amorphous In-Ga oxide (In:Ga = 1:2), O atom (bonded to 2 In and 1 Ga; 1.64 Å from the defect) at an O vacancy holding two H (charge +2; as one H on metal and a hydroxyl; the missing O was bonded to 1 In and 2 Ga; nearest metals Ga at 1.9 Å, In at 2.2 Å, Ga at 2.5 Å, Ga at 2.8 Å and Ga at 3.6 Å) / r²SCAN (remark: not checked against measurements; a learned potential made the glass; without the cell's charged background, about 0.2 eV higher per unit of positive charge; with the core hole its sign may differ) / initial-state O 1s binding-energy shift (relative to its element's mean in the defect-free film) -0.23 eV / initial-state O 1s binding-energy shift (relative to the same atom without the defect) 0.45 eV
a-InZnO (In:Zn = 2:1), O atom (neighbours Zn at 2.00 Å (which has 4 O), In at 2.19 Å (6 O), In at 2.27 Å (6 O), In at 2.28 Å (6 O)), quenched, defect-free, sample ID 6 / r²SCAN (remark: not checked against measurements; a learned potential made the glass) / initial-state O 1s binding-energy shift (relative to its element's mean in the defect-free film) 0.20 eV
a-GaZnO (Ga:Zn = 5:1), O atom (bonded to 3 Ga; 2.40 Å from the defect) at interstitial H (charge -1; as H on metal; nearest metals Ga at 1.6 Å, Ga at 2.1 Å, Ga at 2.5 Å, Ga at 3.0 Å and Ga at 3.7 Å) / r²SCAN (remark: not checked against measurements; a learned potential made the glass; usually not the lowest form at this charge; includes a lasting rearrangement of the glass; without the cell's charged background, about 0.2 eV higher per unit of positive charge; with the core hole its sign may differ) / initial-state O 1s binding-energy shift (relative to its element's mean in the defect-free film) -0.54 eV / initial-state O 1s binding-energy shift (relative to the same atom without the defect) -0.41 eV
a-InZnO (In:Zn = 1:2), O atom (bonded to 4 Zn; 2.65 Å from the defect) at an O vacancy holding two H (charge +2; as one H on metal and a hydroxyl; the missing O was bonded to 1 In and 3 Zn; nearest metals Zn at 1.7 Å, In at 1.9 Å, Zn at 2.2 Å, Zn at 2.7 Å and In at 3.3 Å) / r²SCAN (remark: not checked against measurements; a learned potential made the glass; without the cell's charged background, about 0.2 eV higher per unit of positive charge; with the core hole its sign may differ) / initial-state O 1s binding-energy shift (relative to its element's mean in the defect-free film) 0.23 eV / initial-state O 1s binding-energy shift (relative to the same atom without the defect) 0.03 eV
a-InGaZnO4 model prepared by cooling at 270 K/ps, O atom (bonded to 2 In and 2 Zn; 3.59 Å from the defect) at an O vacancy with one H 4.6 Å away (charge +1; as H on metal; the missing O was bonded to 1 In and 3 Zn; the metals nearest to the vacant site are Zn at 1.9 Å, Zn at 2.3 Å, In at 2.6 Å, Zn at 2.9 Å and Ga at 3.2 Å) / r²SCAN (remark: not checked against measurements; a learned potential made the glass; includes a lasting rearrangement of the glass; without the cell's charged background, about 0.2 eV higher per unit of positive charge; with the core hole its sign may differ) / initial-state O 1s binding-energy shift (relative to its element's mean in the defect-free film) -0.11 eV / initial-state O 1s binding-energy shift (relative to the same atom without the defect) -0.12 eV
a-InGaO (In:Ga = 3:1), O atom (bonded to 2 In and 1 Ga; 2.51 Å from the defect) at interstitial H (charge -1; as H on metal; nearest metals In at 2.0 Å, In at 2.1 Å, In at 2.1 Å, In at 2.4 Å and In at 4.0 Å) / r²SCAN (remark: not checked against measurements; a learned potential made the glass; usually not the lowest form at this charge; without the cell's charged background, about 0.2 eV higher per unit of positive charge; with the core hole its sign may differ) / initial-state O 1s binding-energy shift (relative to its element's mean in the defect-free film) -0.35 eV / initial-state O 1s binding-energy shift (relative to the same atom without the defect) -0.22 eV
amorphous Ga-Zn oxide (Ga:Zn = 1:5), O atom (bonded to 3 Ga; 2.44 Å from the defect) at an O vacancy holding one H (charge -1; as H on metal; the missing O was bonded to 1 Ga and 3 Zn; nearest metals Ga at 1.6 Å, Zn at 1.8 Å, Zn at 2.1 Å, Zn at 2.7 Å and Ga at 3.2 Å) / r²SCAN (remark: not checked against measurements; a learned potential made the glass; metals trap two of the electrons, and in HSE06 such forms are almost never as stable as charge +1; without the cell's charged background, about 0.2 eV higher per unit of positive charge; with the core hole its sign may differ) / initial-state O 1s binding-energy shift (relative to its element's mean in the defect-free film) -0.03 eV / initial-state O 1s binding-energy shift (relative to the same atom without the defect) -0.28 eV
amorphous In-Ga-Zn-O (In:Ga:Zn = 3:1:2), O atom (bonded to 3 In and 1 Zn; 3.99 Å from the defect) at an O vacancy (charge +2; the missing O was bonded to 2 In and 1 Zn; nearest metals Zn at 2.2 Å, In at 2.6 Å, In at 2.6 Å, Zn at 2.9 Å and In at 3.1 Å) / r²SCAN (remark: not checked against measurements; a learned potential made the glass; without the cell's charged background, about 0.2 eV higher per unit of positive charge; with the core hole its sign may differ) / initial-state O 1s binding-energy shift (relative to its element's mean in the defect-free film) 0.02 eV / initial-state O 1s binding-energy shift (relative to the same atom without the defect) 0.22 eV
amorphous In-Ga-Zn oxide (In:Ga:Zn = 3:1:1), O atom (bonded to 3 In and 1 Ga; 3.76 Å from the defect) at an O vacancy holding two H (charge 0; as two H on metals; the missing O was bonded to 4 In; nearest metals In at 2.1 Å, In at 2.2 Å, In at 2.4 Å, In at 2.6 Å and In at 3.8 Å) / r²SCAN (remark: not checked against measurements; a learned potential made the glass; the structure isn't a minimum in HSE06; with the core hole its sign may differ) / initial-state O 1s binding-energy shift (relative to its element's mean in the defect-free film) 0.19 eV / initial-state O 1s binding-energy shift (relative to the same atom without the defect) -0.09 eV
amorphous In-Ga-Zn-O (In:Ga:Zn = 3:2:1), O atom (bonded to 2 In, 1 Ga and 1 Zn; to 1 In, 1 Ga and 2 Zn without the defect; 3.52 Å from the defect) at interstitial H (charge -1; as a hydroxyl; nearest metals Ga at 2.4 Å, In at 2.8 Å, Zn at 2.9 Å, Zn at 3.0 Å and Ga at 3.6 Å) / r²SCAN (remark: not checked against measurements; a learned potential made the glass; it may ionize in a larger cell; metals trap two of the electrons, and in HSE06 such forms are almost never as stable as charge +1; includes a lasting rearrangement of the glass; without the cell's charged background, about 0.2 eV higher per unit of positive charge; with the core hole its sign may differ) / initial-state O 1s binding-energy shift (relative to its element's mean in the defect-free film) -0.06 eV / initial-state O 1s binding-energy shift (relative to the same atom without the defect) -0.29 eV
amorphous Ga-Zn oxide (Ga:Zn = 1:2), O atom (bonded to 3 Ga and 1 Zn; 3.48 Å from the defect) at interstitial H (charge +1; as a hydroxyl; nearest metals Zn at 2.3 Å, Zn at 2.4 Å, Ga at 2.5 Å, Zn at 2.8 Å and Zn at 3.0 Å) / r²SCAN (remark: not checked against measurements; a learned potential made the glass; without the cell's charged background, about 0.2 eV higher per unit of positive charge; with the core hole its sign may differ) / initial-state O 1s binding-energy shift (relative to its element's mean in the defect-free film) -0.17 eV / initial-state O 1s binding-energy shift (relative to the same atom without the defect) 0.07 eV
a-GaZnO (Ga:Zn = 1:1), O atom (bonded to 1 Ga and 2 Zn; 3.60 Å from the defect) at an O vacancy (charge +2; the missing O was bonded to 2 Ga and 1 Zn; nearest metals Ga at 3.0 Å, Zn at 3.0 Å, Ga at 3.0 Å, Ga at 3.0 Å and Ga at 3.7 Å) / r²SCAN (remark: not checked against measurements; a learned potential made the glass; includes a lasting rearrangement of the glass; without the cell's charged background, about 0.2 eV higher per unit of positive charge; with the core hole its sign may differ) / initial-state O 1s binding-energy shift (relative to its element's mean in the defect-free film) -0.47 eV / initial-state O 1s binding-energy shift (relative to the same atom without the defect) -0.17 eV
a-InGaO (In:Ga = 1:1), O atom (bonded to 1 In and 3 Ga; to 3 Ga without the defect; 3.38 Å from the defect) at an O vacancy (charge 0; the missing O was bonded to 1 In and 2 Ga; nearest metals Ga at 1.5 Å, Ga at 1.7 Å, In at 2.3 Å, In at 3.5 Å and In at 3.6 Å) / r²SCAN (remark: not checked against measurements; a learned potential made the glass; with the core hole its sign may differ) / initial-state O 1s binding-energy shift (relative to its element's mean in the defect-free film) -0.02 eV / initial-state O 1s binding-energy shift (relative to the same atom without the defect) 0.17 eV
a-InZnO (In:Zn = 1:1), O atom (neighbours Zn at 2.01 Å (which has 4 O), Zn at 2.04 Å (4 O), In at 2.13 Å (5 O), In at 2.15 Å (5 O); 3.94 Å from the defect) at an O vacancy holding one H (charge +1; as H on metal; the missing O was bonded to 3 In; nearest metals In at 1.9 Å, In at 2.3 Å, In at 2.6 Å, Zn at 3.3 Å and Zn at 3.3 Å) / r²SCAN (remark: not checked against measurements; a learned potential made the glass; includes a lasting rearrangement of the glass; without the cell's charged background, about 0.2 eV higher per unit of positive charge; with the core hole its sign may differ) / initial-state O 1s binding-energy shift (relative to its element's mean in the defect-free film) -0.23 eV / initial-state O 1s binding-energy shift (relative to the same atom without the defect) 0.32 eV
amorphous In-Ga-Zn-O (In:Ga:Zn = 1:3:2), O atom (neighbours Ga at 1.89 Å (which has 4 O), Zn at 1.93 Å (3 O), Ga at 1.96 Å (5 O); 2.99 Å from the defect) at an O vacancy (charge 0; the missing O was bonded to 2 Ga and 1 Zn; nearest metals Ga at 1.5 Å, Ga at 1.6 Å, Zn at 1.9 Å, Ga at 3.5 Å and Zn at 3.5 Å) / r²SCAN (remark: not checked against measurements; a learned potential made the glass; with the core hole its sign may differ) / initial-state O 1s binding-energy shift (relative to its element's mean in the defect-free film) 0.01 eV / initial-state O 1s binding-energy shift (relative to the same atom without the defect) 0.26 eV
a-InGaO (In:Ga = 2:1), O atom (bonded to 2 In and 1 Ga; 2.83 Å from the defect) at an O vacancy holding one H (charge -1; as H on metal; the missing O was bonded to 2 In and 2 Ga; nearest metals In at 1.6 Å, In at 2.0 Å, Ga at 2.2 Å, Ga at 3.0 Å and Ga at 3.3 Å) / r²SCAN (remark: not checked against measurements; a learned potential made the glass; it may ionize in a larger cell; metals trap two of the electrons, and in HSE06 such forms are almost never as stable as charge +1; includes a lasting rearrangement of the glass; without the cell's charged background, about 0.2 eV higher per unit of positive charge; with the core hole its sign may differ) / initial-state O 1s binding-energy shift (relative to its element's mean in the defect-free film) -0.19 eV / initial-state O 1s binding-energy shift (relative to the same atom without the defect) 0.01 eV